r²SCAN+rVV10 predicts that the band of the twist of CH2 bonded to two C (mixed with the wag of CH2 bonded to C and Si; one mode per cell) at the reacting site after the step O-H* + Si(nPr)(OMe)3 → O-Si(nPr)(OMe)2* + MeOH on α-cristobalite SiO2(101) with 4.9 single silanols per nm² (1.6 nm² cell) (remark: the product may have lower forms) has a relative contribution of the named vibration to the band of 59 %.

HSE06 on r²SCAN geometries gives an In atom (bonded to 5 O; 3.97 Å from the defect) at interstitial H (charge -1; as H on metal; nearest metals In at 1.9 Å, In at 1.9 Å, Ga at 3.2 Å, Ga at 3.2 Å and Zn at 3.3 Å) in underdense amorphous InGaZnO4 of density 4.75 g/cm³ (remark: such values missed their lab check, which had only other elements; a learned potential made the glass; usually not the lowest form at this charge; includes a lasting rearrangement of the glass) a nuclear quadrupole interaction constant C_Q(¹¹⁵In) of -248 MHz.